Computed values

Within PBEsol, orthorhombic Mn2Co3Ga (#65) is found to have a mean atomic volume of 11.2 Å³ per atom.